GAM run on In3Au4Zn in P4/mmm finished: mean atomic volume = 21 A^3/atom